compound  space group  system  functional  remark  relative energy E_rel (reference: P213 structure) [meV/atom]
CoSi  P63/mmc  started as NiAs type  r2SCAN meta-GGA  doubtful: it includes the strain energy of another functional's geometry  262.2